Crystal  Symmetry  Method  Remark  Calculated bandgap energy [eV]
tetragonal K$_{4}$AtO$_{5}$  I4  DFT (r2SCAN)  -  0.8
orthorhombic La$_{6}$IrIn$_{3}$  Pnnm  DFT (r2SCAN)  -  0.0
monoclinic Bi$_{2}$GaSe$_{4}$Cl  C2/m  hybrid DFT (HSE06)  -  1.5
rhombohedral Na$_{4}$In$_{3}$GaO$_{8}$  R$\bar{3}$m  hybrid DFT (HSE06)  -  3.8
monoclinic praseodymium calcium oxyborate  Cm  hybrid DFT (HSE06)  4f levels left out  6.1
trigonal InGeSe$_{3}$  P$\bar{3}$1m  hybrid DFT (HSE06)  -  1.4
rhombohedral ThMgAsN  R$\bar{3}$m  hybrid DFT (HSE06)  -  2.0
TlBr3  C2/m  hybrid DFT (HSE06)  -  2.4
rhombohedral HgSbAs  R3m  hybrid DFT (HSE06)  -  0.0
C7H9CoNO7  P-1  hybrid DFT (HSE06)  -  4.0
C14H17NO2  P21  hybrid DFT (HSE06)  -  5.5
tetragonal zinc cadmium selenocyanate  I$\bar{4}$  hybrid DFT (HSE06)  -  4.2
monoclinic C$_{10}$H$_{11}$N$_{3}$O  Cc  hybrid DFT (HSE06)  -  3.4
rhombohedral K$_{2}$GaAlF$_{6}$  R$\bar{3}$  hybrid DFT (HSE06)  -  5.6
tetragonal CeCdPa$_{2}$O$_{8}$  I$\bar{4}$m2  hybrid DFT (HSE06)  -  3.4
hexagonal La$_{2}$GaAl$_{2}$Si  P$\bar{6}$m2  DFT (r2SCAN)  -  0.0